Simulation summary

Within PET-OMat-S (machine-learned potential), In<sub>4</sub>N<sub>3</sub>P (Pm) is found to have a formation energy of 0.1 eV per atom.
Within WC, InTlCuAgSe<sub>4</sub> (I-4) (remark: doubtful: it includes the strain energy of another functional's geometry) is found to have a formation energy of -0.3 eV per atom.
Within r2SCAN+D3(BJ)-ATM, NbLuO<sub>4</sub> (C2/m) (remark: doubtful: it includes the strain energy of another functional's geometry) is found to have a formation energy of -3.4 eV per atom.
Rh<sub>2</sub>Ti (Cmmm) was studied in RPA@r2SCAN, where its formation energy equals -0.7 eV per atom.
Within GGA-PBEsol, FeCo3 (R-3m) is found to have a formation energy of 0.0 eV per atom.
Within GGA-PBEsol, GaCu<sub>2</sub>BS<sub>4</sub> (I-4) is found to have a formation energy of -0.5 eV per atom.
AuGeTaO<sub>5</sub> (C2/c) was studied in optB88-vdW (remark: doubtful: it includes the strain energy of another functional's geometry), where its formation energy equals -1.9 eV per atom.
AuNbTi<sub>2</sub> (Fm-3m) was studied in AM05, where its formation energy equals -0.3 eV per atom.
SnP (R3m) was studied in DFT-LDA (remark: doubtful: it includes the strain energy of another functional's geometry), where its formation energy equals 0.1 eV per atom.
InAl2GaP2Sb2 (Pm) was studied in GGA-PBEsol, where its formation energy equals -0.2 eV per atom.
AlCu<sub>2</sub>Au (Pmmm) was studied in r2SCAN+rVV10 (remark: doubtful: it includes the strain energy of another functional's geometry), where its formation energy equals -0.2 eV per atom.
ZnGeN2 (R-3m) was studied in GGA-PBEsol, where its formation energy equals 0.1 eV per atom.
Within HSE06 hybrid DFT, WCa<sub>2</sub>O<sub>5</sub> (C2/c) is found to have a formation energy of -2.7 eV per atom.
NaLi2N (I-4m2) was studied in GGA-PBEsol, where its formation energy equals -0.2 eV per atom.
Within r2SCAN meta-GGA, Mo2Ge (P-3m1) is found to have a formation energy of 0.2 eV per atom.
Within GGA-PBEsol, CdNaRb<sub>2</sub>F<sub>6</sub> (Fm-3m) is found to have a formation energy of -2.3 eV per atom.
Within DFT-LDA, BeZn2OTe2 (P63mc) is found to have a formation energy of -0.7 eV per atom.
Within PET-MAD-S 1.6 (machine-learned potential), V<sub>3</sub>Si<sub>2</sub> (P4/mbm) is found to have a formation energy of -0.5 eV per atom.
Within r2SCAN+rVV10, WNbSSe<sub>3</sub> (P3m1) (remark: doubtful: it includes the strain energy of another functional's geometry) is found to have a formation energy of -0.9 eV per atom.
Within r2SCAN meta-GGA, AuPtLaZn (R3m) is found to have a formation energy of -0.9 eV per atom.
Within HSE06 hybrid DFT, ordered Zr<sub>0.5</sub>Ti<sub>0.5</sub>Se<sub>1.5</sub>Te<sub>0.5</sub> (P3m1) (remark: doubtful: it includes the strain energy of another functional's geometry) is found to have a formation energy of -1.3 eV per atom.
SnCoSi (F-43m) was studied in RPA@r2SCAN, where its formation energy equals 0.0 eV per atom.
GaAl3N2P2 (P3m1) was studied in r2SCAN+SOC, where its formation energy equals -0.6 eV per atom.
Cu<sub>3</sub>HfS<sub>4</sub> (P-43m) was studied in PET-OMat-S (machine-learned potential), where its formation energy equals -0.6 eV per atom.